S on O's site next to Sn on Si's site in alpha-quartz SiO2 (P3221) (charge +3, spin 1/2, about C1 symmetry, nucleus: O with 2 Si at 1.59 to 1.63 Å, 3.91 Å from the atom with the most spin) was studied in DD-PBE0 on HSE06 geometries, where its ¹⁷O hyperfine coupling (A$_{xx}$ + A$_{yy}$ + A$_{zz}$)/3 equals -1.60 MHz, its ¹⁷O anisotropic hfi parameter (A∥ − a)/2 equals -0.68 MHz, its ¹⁷O nuclear quadrupole coupling e²Qq/h equals -5.55 MHz and its ∫(ρ↑ − ρ↓) dV over the atom's Voronoi cell equals 0.003 electrons.
The chlorine-yttrium pair ($\mathrm{Cl_{O}}$–$\mathrm{Y_{Al}}$) in α-aluminum oxide (R-3c) (charge +2, spin 1/2, about C1 symmetry, nucleus: O with 4 Al at 1.87 to 2.01 Å, 2.47 Å from the atom with the most spin) was studied in hybrid DFT (HSE06), where its ¹⁷O hyperfine coupling (A$_{xx}$ + A$_{yy}$ + A$_{zz}$)/3 equals -13.0 MHz, its ¹⁷O anisotropic hfi parameter (A∥ − a)/2 equals -15.9 MHz, its ∫(ρ↑ − ρ↓) dV over the atom's Voronoi cell equals 0.089 electrons, its integrated s spin density inside the atomic PAW sphere equals 0.002 electrons and its net p-electron spin within the atom's projector augmented-wave sphere equals 0.080 electrons.
Yttrium-site zinc ($\mathrm{Zn_{Y}}$) in cubic yttria (Ia-3) (charge -2, spin 1/2, on the Y site with 6 O at a mean 2.28 Å, about C1 symmetry, nucleus: O with 1 Zn at 2.00 Å and 3 Y at 2.24 to 2.29 Å, 2.0 Å from the atom with the most spin) was studied in hybrid DFT (HSE06) (remark: this charge is never the stable one), where its ¹⁷O hyperfine coupling (A$_{xx}$ + A$_{yy}$ + A$_{zz}$)/3 equals -40.6 MHz, its ¹⁷O anisotropic hfi parameter (A∥ − a)/2 equals -6.80 MHz, its ¹⁷O nuclear quadrupole coupling e²Qq/h equals -2.55 MHz, its nuclear quadrupole coupling asymmetry η equals 0.13, its ∫(ρ↑ − ρ↓) dV over the atom's Voronoi cell equals 0.050 electrons and its integrated s spin density inside the atomic PAW sphere equals 0.005 electrons.
The lutetium-yttrium pair ($\mathrm{Lu_{Hf}}$–$\mathrm{Y_{Hf}}$) in monoclinic hafnia (P2$_1$/c) (charge -1, spin 1/2, about C1 symmetry, nucleus: O with 1 Hf at 2.10 Å, 1 Lu at 2.24 Å and 1 Y at 2.34 Å, with the most spin) was studied in r2SCAN on HSE06 geometries (remark: this charge is never the stable one; in a test radical the isotropic part was over 25% off the all-electron value), where its ¹⁷O hyperfine coupling (A$_{xx}$ + A$_{yy}$ + A$_{zz}$)/3 equals -81.1 MHz and its ¹⁷O anisotropic hfi parameter (A∥ − a)/2 equals -105 MHz.